- Al-terminated 211 MAX-type Ti2AlN(0001) covered by cadmium(0001): r2SCAN+rVV10 work of separation 1.30 J/m², work of adhesion (at most twice the metal's surface energy) 0.92 J/m², contact angle 0 degrees, spacing 2.58 Å
- hexagonal cobalt(0001)/CrSi2-type niobium digermanide (0001): r2SCAN+rVV10 work of separation 4.00 J/m², shortest distance across 2.43 Å, contact potential 0.75 eV
- Pm-3m YPt3(100) on P3121 Te(10-10): r2SCAN+rVV10 (remark: this method failed a lab check: work of separation) work of separation 2.35 J/m²
- orthorhombic La2TiO5(001)/tetragonal zinc germanium phosphide (110): r2SCAN+rVV10 work of separation 1.27 J/m², shortest distance across 1.81 Å, interface dipole -2.38 eV
- B-terminated aluminium diboride-type magnesium diboride (0001) covered by silver(111): r2SCAN+rVV10 (remark: this method failed its lab check) work of separation 2.64 J/m², work of adhesion (at most twice the metal's surface energy) 2.48 J/m², contact angle 0 degrees
- tetragonal cobalt distannide (101)/cubic barium telluride (100): r2SCAN+rVV10 (remark: this method failed a lab check: work of separation) work of separation 0.49 J/m²
- cubic spinel zinc thioaluminate (110)/monoclinic magnesium tungstate (110): r2SCAN+rVV10 work of separation 1.06 J/m², shortest distance across 1.89 Å, interface dipole 0.68 eV
- C2/c CaAl4O7(100) on I-42d AgAlSe2(110): r2SCAN+rVV10 work of separation 1.05 J/m², shortest distance across 1.75 Å, interface dipole -1.32 eV